{"compound": "tetragonal NbAl3", "space_group": "I4/mmm", "system": "D022 structure, in uniaxial strain normal to (100), lateral lattice held", "method": "r2SCAN", "remark": "past the first instability in r2SCAN", "in-plane normal stress (along [010], at the highest stress, positive in tension) [GPa]": 12.3, "in-plane normal stress (perpendicular to [010] in the plane, at the highest stress, positive in tension) [GPa]": 4.60, "shortest Nb-Al distance (among the unstrained crystal's neighbours, at the highest stress) [Å]": 2.84, "longest Nb-Al distance (among the unstrained crystal's neighbours, at the highest stress) [Å]": 3.23, "shortest Al-Al distance (among the unstrained crystal's neighbours, at the highest stress) [Å]": 2.91, "longest Al-Al distance (among the unstrained crystal's neighbours, at the highest stress) [Å]": 3.17}